compound & space group & case & theory & conduction band minimum below the vacuum level [eV] & measured \\
\hline
(010) Cd1 Hg4 Se4 Te1 surface & Imm2 & 6.7 Å film & PBE+D3(BJ) & 4.52 & - \\
rutile (titanium dioxide) & - & (100)-oriented surface, 11.6 Å film & WC & 5.73 & TiO2 (rutile, P42/mnm): electron affinity 4 eV (single crystal, derived from Au barrier height, assuming effective mass 9 m0, Au Schottky barrier) \\
Sn3Se4S2 & P-1 & sheet, 1 layer & HSE06@PBE & 4.96 & - \\
BaCO3 & R3m & (11-20) surface, 10.8 Å film & DFT (PBE) & 1.23 & - \\